Computed values

tetragonal AgGa2AsS2 (No. 119) by TASK => calculated energy band gap 1.33 eV